| formula | symmetry | theory | result |
|---|---|---|---|
| KTP-type CsTiO(AsO$_4$) | - | DFT-r2SCAN | electron mass parallel to the c-axis 2.9 mₑ; electron effective mass along b 8.5 mₑ; a-axis electron effective mass 22 mₑ |
| monoclinic Rb$_2$SrMgBr$_6$ | P2$_1$/c, No. 14 | r2SCAN+rVV10 | electron effective mass along b 0.33 mₑ; effective electron mass at 18° to the ab-plane normal 0.34 mₑ; conduction-band effective mass at 18° from the a axis 0.35 mₑ |
| RbKTeF6 | P3 | DFT-r2SCAN | electron effective mass in the ab plane 5.7 mₑ; electron mass parallel to the c-axis 1.6 mₑ |
| monoclinic KAcZnS$_3$ | P2$_1$/m, No. 11 | r2SCAN+rVV10 | electron effective mass along b 0.27 mₑ; electron effective mass at 19° from the normal to the bc plane 0.65 mₑ; effective electron mass at 19° to the c direction 1.4 mₑ |
| triclinic C$_2$S$_7$Cl$_6$ | P$\bar{1}$, No. 2 | r2SCAN+rVV10 | electron effective mass m$_e$* at 17° to [1$\bar{1}$0] 1.6 mₑ; electron effective mass m$_e$* at 18° to [110] 4.6 mₑ; electron effective mass perpendicular to the ab plane 29 mₑ |
| tetragonal CsMnIn$_2$Cl$_5$ | I4/mcm, No. 140 | r2SCAN+U+rVV10 | electron effective mass in the ab plane 0.63 mₑ; electron mass parallel to the c-axis 1.5 mₑ |
| Al2SnS4 | Cccm | DFT-r2SCAN | electron effective mass along b 0.50 mₑ; electron mass parallel to the c-axis 0.51 mₑ; a-axis electron effective mass 4.7 mₑ |
| orthorhombic Cs$_2$NaLiSe$_2$ | Ibam, No. 72 | r2SCAN+rVV10 | a-axis electron effective mass 0.50 mₑ; electron mass parallel to the c-axis 0.50 mₑ; electron effective mass along b 3.9 mₑ |